Calculated properties

compound & space group & theory & remark & excess enthalpy over a mechanical mixture of Cmce Zr₂Ni₃ and Cmce Hf₂Ni₃ [meV atom⁻¹] \\
\hline
Hf3ZrNi6 & Cm & DFT (LDA) & doubtful: it includes the strain energy of another functional's geometry & 0.298 \\